Compound	Symmetry	Functional	Mean distance from the Ir site to its 8 nearest neighbours [Å]
Ir₃AuAlB₇	Pm, #6	GGA-PBEsol	2.233